Calculated properties

crystal, symmetry, theory, result
Mn10B4AsP, I422, DFT-r2SCAN, bulk elastic modulus 165 GPa
Pd4Au3In, P4/mmm, DFT-r2SCAN, formation energy -0.31 eV/atom